Calculated properties

am-InGaZnO4, Zn atom (bonded to 5 O; to 4 O without the defect; 2.58 Å from the defect) at interstitial H (charge -1; as a hydroxyl; nearest metals Ga at 2.4 Å, Ga at 2.4 Å, Zn at 2.6 Å, Zn at 3.1 Å and Zn at 3.1 Å) / HSE06 on r²SCAN geometries (remark: such values missed their lab check; a learned potential made the glass; metals trap two of the electrons, and in HSE06 such forms are almost never as stable as charge +1; includes a lasting rearrangement of the glass) / ⁶⁷Zn NMR quadrupolar coupling parameter C_Q 12.7 MHz
EtNH2 adsorbed on Si(100)-(2×1), with one Cl on each dimer atom, molecularly adsorbed at 0.85 per nm² / ωB97M-V//r²SCAN+rVV10 (remark: not checked against measurements) / adsorption energy (negative if bound) -0.58 eV
Cu self-diffusion along the Σ13 (320)[001] symmetric tilt grain boundary in fcc Cu / PBEsol (remark: the same calculation in r2SCAN missed its lab check; may depend on the cell's width) / Cu vacancy migration energy along [2-30] 0.58 eV / self-interstitial migration barrier along [2-30] (Cu) 1.31 eV
dinickel silicide in Pnma, Si excess of 0.2 at.% / RPBE + transition-state theory with r²SCAN vibrations (remark: the same calculation in r2SCAN missed its lab check on diffusion in compounds; a lower path may exist) / activation energy for net-transport (not tracer) diffusion of Si along the a axis at 300 °C 0.94 eV / log10 of the mass-transport (non-tracer) diffusion coefficient of Si along the a axis in cm²/s at 100 °C -20.9 / log10 of the mass-transport (non-tracer) diffusion coefficient of Si along the a axis in cm²/s at 300 °C -15.9 / log10 of the mass-transport (non-tracer) diffusion coefficient of Si along the a axis in cm²/s at 400 °C -14.7
gas-phase ion-pair formation e⁻ + Si(NMe2)3(OEt) → Si(NMe2)2(OEt)⁺ + NMe2⁻ + e⁻ / r²SCAN-D4//ωB97X-D3(BJ) (remark: not checked against measurements) / thermochemical threshold at 0 K 8.82 eV
Pt on Ta's site in amorphous Ta2N, mean over sites / PBEsol on r²SCAN geometries (remark: not checked against measurements; a learned potential made the glass; sites were chosen for an easy hop of the host's atom) / barrier to jump into a neighbouring Ta vacancy 0.53 eV
the reaction SiF2N(CH3)2* → N(CH3)2* + SiF2* on Ni/Si-terminated NiSi(111) / RPBE//rev-vdW-DF2 / activation energy (Ea) relative to the adsorbed reactant state 0.84 eV
gallium arsenide, arsenic-site vacancy next to an interstitial hydrogen atom, most stable configuration of each charge state / DD-r²SCAN / (+2/0) level relative to the valence band maximum 0.54 eV / pressure coefficient of ε(+2/0) − EV -67 meV/GPa / d(EC − ET)/dp, +2/0 level 181 meV/GPa
pristine Ru(0001) against a methylated amorphous SiO2 model of SiOCH bearing 2.8 Si-CH3 and 1.4 OH groups per nm², initial uptake of bis(ethylcyclopentadienyl)ruthenium after the inhibitor butanal (100 Pa; a full layer wherever it stays), 10 Pa precursor partial pressure / transition-state theory on optB88-vdW//r²SCAN+rVV10 (no better than guessing on published processes) (remark: r2SCAN+rVV10 missed its lab check on sticking probabilities; first steps on ideal surfaces, not a film's selectivity; one patch of a glass that a learned potential made; the limits are for a further step that takes 1 s or no time; the slab may have a lower form; this approach missed its lab check on selectivity; uptake on Ru(0001) is rough; uptake on SiOCH may be too high) / lower bound on log10 of the ratio of uptake rates, Ru(0001) to SiOCH, at 150 °C 3.4 / upper limit of log10(R_Ru(0001)/R_SiOCH) for uptake at 150 °C 7.1
a-InGaZnO (In:Ga:Zn = 5:1:6), Zn atom (bonded to 5 O at 1.97 to 2.34 Å), melt-quench model no. 1, without defects / r²SCAN with semicore states (remark: such values missed their lab check; a learned potential made the glass) / ⁶⁷Zn NMR quadrupolar coupling parameter C_Q 16.9 MHz
hydroxylated monoclinic HfO2(-111), with 2.3 terminal OH and 2.3 bridging OH per nm², C atom (in C6H16HfN2; bonded to 2 H, N and C; C-N 1.49 Å, C-C 1.53 Å) of the adsorbed product of the step O-H* + O-Hf(NEtMe)3* → (O)2Hf(NEtMe)2* + HNEtMe (earlier: Hf(NEtMe)4 binds at O-H and loses NEtMe as HNEtMe), coverage 0.76 per nm² / HSE06 ΔSCF on r²SCAN+rVV10 geometries (remark: not checked against measurements; the product may have lower forms) / C 1s BE shift from C with 2 H, N and C as bonded neighbors in TEMAH vapor -0.89 eV
vacancy of Pb paired with a vacancy of O at the head-to-tail 90° domain wall on (101) in tetragonal PbTiO3, charge 0, defect at (0, 0, 0) and (-0.5, 0, -0.5) of the non-polar parent's cell, one defect per 89 Å² of wall / r²SCAN on r²SCAN+rVV10 geometries (remark: not checked against measurements; a lower bound) / ΔE_barrier for the DW to pass the defect, overall, easier direction 0.298 eV / overall barrier to wall passage through the defect, higher-barrier direction 0.301 eV / intrinsic domain-wall motion barrier (no defect) for the same wall area 0.047 eV
bare Ir(111), HfCl4 adsorbed, 1.02 nm² cell / transition-state theory on rev-vdW-DF2//r²SCAN+rVV10 (remark: this method missed its lab check on desorption) / Arrhenius activation energy for molecular desorption (250 °C) 1.63 eV / log10 k_des (k_des in s⁻¹) for desorption of the intact molecule at 150 °C -1.9 / log10 k_des (k_des in s⁻¹) for desorption of the intact molecule at 250 °C 1.8 / log10 k_des (k_des in s⁻¹) for desorption of the intact molecule at 350 °C 4.3 / log10 k_des (k_des in s⁻¹) for desorption of the intact molecule at 450 °C 6.1
reaction AlH3(N(CH3)3)* → AlH2(N(CH3)3)* + H* on Mo(110) precovered with 5.3 Br per nm², in-plane cell area 1.12 nm² / harmonic transition-state theory on optB88-vdW//rev-vdW-DF2 (remark: the same calculation in rev-vdW-DF2 missed its lab check on clean surfaces' barriers; the layer rearranges into a higher form than its reference, and a lower one may exist; may be too fast, as any rise to the separated fragments isn't counted) / log10 γ (reaction probability per gas-phase collision with the surface, no blocking by the layer, 300 °C) 0.0
H adatom on the Ru(0001) surface with an initial O areal density of 11.8 nm⁻², in-plane cell area 1.02 nm² / rev-vdW-DF2 / net Bader charge of the adsorbate -0.14 e / ΔΦ_ads -0.02 eV / wavenumber of the stiffest harmonic adsorbate mode 1204 cm⁻¹
FeCl2(CO)2⁺ → FeCl(CO)2⁺ + Cl (gas phase) / ωB97M-V//ωB97X-D3(BJ) (remark: not checked against measurements; a ground state's spin is unsure) / energy change on dissociation at 0 K 2.01 eV